DFT results

When Cu₂HgSiSTe₂Se (Cm, no. 8) is calculated with PET-OMat-S (machine-learned potential), the transverse acoustic velocity v_T in polycrystalline form is 1.827 km s⁻¹ and the Debye temperature (elastic) is 208.0 K.
We ran MACE-MPA-0 (machine-learned potential) on Gd₂Co₅IrPt₄ (Immm, no. 71) and found that its transverse acoustic velocity v_T in polycrystalline form is 2.202 km s⁻¹ and its Debye temperature (elastic) is 289.8 K.
We ran WC on CsRbLi₃Br₅ (Cm, no. 8) and found that its transverse acoustic velocity v_T in polycrystalline form is 1.476 km s⁻¹ and its Debye temperature (elastic) is 158.9 K.
We ran DFT-PBEsol on KAuSe (Pnma, no. 62) and found that its transverse acoustic velocity v_T in polycrystalline form is 0.924 km s⁻¹ and its Debye temperature (elastic) is 96.12 K.
We ran PET-OMat-S (machine-learned potential) on ordered Mo₀.₅W₀.₅Co₃ (Cmmm, no. 65) and found that its transverse acoustic velocity v_T in polycrystalline form is 3.244 km s⁻¹ and its Debye temperature (elastic) is 474.1 K.
We ran DFT-PBEsol on BeHg2Cd2S5 (Imm2) and found that its transverse acoustic velocity v_T in polycrystalline form is 1.879 km s⁻¹ and its Debye temperature (elastic) is 223.1 K.
We ran DFT-PBEsol on CdIn₂GeSb₃As (Cm, no. 8) and found that its transverse acoustic velocity v_T in polycrystalline form is 1.953 km s⁻¹ and its Debye temperature (elastic) is 206.5 K.
When GaAl₃P₂Sb₂ (P4̄m2, no. 115) is calculated with DFT-PBEsol, the transverse acoustic velocity v_T in polycrystalline form is 3.048 km s⁻¹ and the Debye temperature (elastic) is 348.7 K.
We ran DFT-PBEsol on InB₄N₅ (Imm2, no. 44) and found that its transverse acoustic velocity v_T in polycrystalline form is 6.462 km s⁻¹ and its Debye temperature (elastic) is 1096 K.
When Pb₃Si₄Ge (Pm, no. 6) is calculated with PET-MAD-S 1.6 (machine-learned potential), the transverse acoustic velocity v_T in polycrystalline form is 1.961 km s⁻¹ and the Debye temperature (elastic) is 216.4 K.
We ran PET-OMAD-S (machine-learned potential) on Cs₂MgIBr₃ (Immm, no. 71) and found that its transverse acoustic velocity v_T in polycrystalline form is 1.316 km s⁻¹ and its Debye temperature (elastic) is 129.7 K.
We ran DFT-PBEsol on FrRbKNaOBr2 (Imm2) and found that its transverse acoustic velocity v_T in polycrystalline form is 1.285 km s⁻¹ and its Debye temperature (elastic) is 135.1 K.